First-principles data

At the r2SCAN level, GaNb3N6 (#164) shows a ρ_calc of 5.92 g/cm³, a formation energy ΔEcp relative to the most competing phases of 371 meV per atom, a cohesion energy of 5.71 eV per atom and a density of states at the Fermi energy of 0.23 per eV per atom.
According to r2SCAN+U+rVV10, Pb2TiO3 (P4/mmm) has a ρ_calc of 8.25 g/cm³, a formation energy ΔEcp relative to the most competing phases of 215 meV per atom and a density of states at the Fermi energy of 0.10 per eV per atom.
At the r2SCAN+U level, Ag6MgMo10O33 (P1) shows a ρ_calc of 5.24 g/cm³ and a formation energy ΔEcp relative to the most competing phases of 50 meV per atom.
At the r2SCAN level, Sc3Ni5Cu7Cd3 (P3m1) shows a ρ_calc of 8.09 g/cm³, a formation energy ΔEcp relative to the most competing phases of 4 meV per atom, a cohesion energy of 3.93 eV per atom and a density of states at the Fermi energy of 0.61 per eV per atom.
At the r2SCAN level, SrLa2NiTe5 (#8) shows a ρ_calc of 5.90 g/cm³, a formation energy ΔEcp relative to the most competing phases of 107 meV per atom and a cohesion energy of 4.29 eV per atom.
According to r2SCAN+rVV10, Ga3Se4 (#3) has a ρ_calc of 4.91 g/cm³, a formation energy ΔEcp relative to the most competing phases of 83 meV per atom and a cohesion energy of 3.45 eV per atom.
According to r2SCAN+rVV10, Mg3NTe2 (#129) has a ρ_calc of 4.38 g/cm³, a formation energy ΔEcp relative to the most competing phases of 71 meV per atom and a cohesion energy of 3.43 eV per atom.
At the r2SCAN+rVV10 level, YRhOsS5 (#12) shows a ρ_calc of 6.35 g/cm³, a formation energy ΔEcp relative to the most competing phases of 179 meV per atom, a cohesion energy of 5.25 eV per atom and a density of states at the Fermi energy of 0.35 per eV per atom.